Computed values

amorphous InGaZnO_x (In/Ga/Zn molar ratio 1/3/2), O atom (bonded to 1 In and 2 Ga; 3.86 Å from the defect) at interstitial H (charge -1; as a hydroxyl; nearest metals Zn at 2.4 Å, Zn at 2.4 Å, Zn at 2.4 Å, Ga at 2.6 Å and In at 2.7 Å) by HSE06 on r²SCAN geometries (remark: such values missed their lab check; a learned potential made the glass; metals trap two of the electrons, and in HSE06 such forms are almost never as stable as charge +1; includes a lasting rearrangement of the glass) -> ¹⁷O QCC (C_Q) 5.41 MHz
amorphous indium-gallium oxide (1:1 In:Ga), O atom (bonded to 3 Ga; to 1 In and 3 Ga without the defect; 3.03 Å from the defect) at an O vacancy holding one H (charge +1; as H on metal; the missing O was bonded to 3 In and 1 Ga; nearest metals In at 2.5 Å, In at 2.5 Å, In at 2.7 Å, Ga at 2.7 Å and In at 3.0 Å) by LAK on r²SCAN geometries (remark: such values missed their lab check; a learned potential made the glass; includes a lasting rearrangement of the glass) -> ¹⁷O QCC (C_Q) 4.25 MHz